Simulation summary

1. pyrite-type zinc diselenide: DFT-r2SCAN shear modulus of elasticity 30.3 GPa, Young's modulus (Y) 78.9 GPa, Poisson's ratio σ 0.30, crystal density 5.91 g/cm^3, bulk modulus under hydrostatic loading 66.5 GPa, universal anisotropy factor AU 1.0
2. La2TaRh3As4 (P-4m2): DFT-r2SCAN shear modulus of elasticity 38.5 GPa, Young's modulus (Y) 106 GPa, Poisson's ratio σ 0.37, crystal density 9.20 g/cm^3, bulk modulus under hydrostatic loading 135 GPa, universal anisotropy factor AU 0.10
3. Cu2Cr3TaS8 (R-3m): DFT-r2SCAN shear modulus of elasticity 44.3 GPa, Young's modulus (Y) 115 GPa, Poisson's ratio σ 0.30, crystal density 4.86 g/cm^3, bulk modulus under hydrostatic loading 96.6 GPa, universal anisotropy factor AU 0.12
4. double perovskite La2NiPtO6: r2SCAN+U shear modulus of elasticity 61.5 GPa, Young's modulus (Y) 165 GPa, Poisson's ratio σ 0.34, crystal density 8.34 g/cm^3, bulk modulus under hydrostatic loading 167 GPa, universal anisotropy factor AU 0.47
5. MgSn (R-3m): DFT-r2SCAN shear modulus of elasticity 23.5 GPa, Young's modulus (Y) 60.8 GPa, Poisson's ratio σ 0.29, crystal density 4.95 g/cm^3, bulk modulus under hydrostatic loading 48.4 GPa, universal anisotropy factor AU 1.1
6. Ca2LaAlN (P4/mmm): DFT-r2SCAN shear modulus of elasticity 37.8 GPa, Young's modulus (Y) 93.4 GPa, Poisson's ratio σ 0.24, crystal density 3.53 g/cm^3, bulk modulus under hydrostatic loading 58.1 GPa, universal anisotropy factor AU 0.11
7. Mg14TiVO16 (Pmmm): r2SCAN+U shear modulus of elasticity 129 GPa, Young's modulus (Y) 307 GPa, Poisson's ratio σ 0.19, crystal density 3.80 g/cm^3, bulk modulus under hydrostatic loading 168 GPa, universal anisotropy factor AU 0.04
8. AgCu2TaS4 (I-42m): DFT-r2SCAN shear modulus of elasticity 18.4 GPa, Young's modulus (Y) 51.0 GPa, Poisson's ratio σ 0.39, crystal density 5.61 g/cm^3, bulk modulus under hydrostatic loading 75.3 GPa, universal anisotropy factor AU 0.20
9. CaMgSi2 (Pnma): DFT-r2SCAN shear modulus of elasticity 39.8 GPa, Young's modulus (Y) 97.0 GPa, Poisson's ratio σ 0.22, crystal density 2.38 g/cm^3, bulk modulus under hydrostatic loading 57.4 GPa, universal anisotropy factor AU 0.04
10. La2CoNi3Sb4 (P-4m2): DFT-r2SCAN shear modulus of elasticity 47.4 GPa, Young's modulus (Y) 123 GPa, Poisson's ratio σ 0.30, crystal density 8.15 g/cm^3, bulk modulus under hydrostatic loading 101 GPa, universal anisotropy factor AU 0.09
11. La2Ir4AgGe3 (P-4m2): DFT-r2SCAN shear modulus of elasticity 46.4 GPa, Young's modulus (Y) 127 GPa, Poisson's ratio σ 0.36, crystal density 12 g/cm^3, bulk modulus under hydrostatic loading 155 GPa, universal anisotropy factor AU 0.06
12. MgCoCrS4 (Imma): DFT-r2SCAN shear modulus of elasticity 39.2 GPa, Young's modulus (Y) 103 GPa, Poisson's ratio σ 0.32, crystal density 3.53 g/cm^3, bulk modulus under hydrostatic loading 95.2 GPa, universal anisotropy factor AU 0.71
13. CaHfV2O8 (I-4m2): DFT-r2SCAN shear modulus of elasticity 58.9 GPa, Young's modulus (Y) 157 GPa, Poisson's ratio σ 0.33, crystal density 4.98 g/cm^3, bulk modulus under hydrostatic loading 150 GPa, universal anisotropy factor AU 2.0
14. Y3Mn4Ge4 (Immm): DFT-r2SCAN shear modulus of elasticity 65.7 GPa, Young's modulus (Y) 157 GPa, Poisson's ratio σ 0.20, crystal density 6.19 g/cm^3, bulk modulus under hydrostatic loading 86.7 GPa, universal anisotropy factor AU 0.22
15. Sc3Ni2CuZn3 (P-62m): DFT-r2SCAN shear modulus of elasticity 31.3 GPa, Young's modulus (Y) 85.5 GPa, Poisson's ratio σ 0.37, crystal density 6.09 g/cm^3, bulk modulus under hydrostatic loading 107 GPa, universal anisotropy factor AU 2.0
16. SrCaAg2P2 (P-3m1): DFT-r2SCAN shear modulus of elasticity 38.8 GPa, Young's modulus (Y) 97.1 GPa, Poisson's ratio σ 0.25, crystal density 5.09 g/cm^3, bulk modulus under hydrostatic loading 60.9 GPa, universal anisotropy factor AU 0.44